Calculated properties

* Cu (Fm-3m), Mo-H pair (Mo on Cu's site and interstitial H), 108-site supercell, 1.80 Å apart, sharing 3 host neighbours, H beside 3 Cu: r2SCAN meta-GGA minimum H-Cu distance 1.65 Å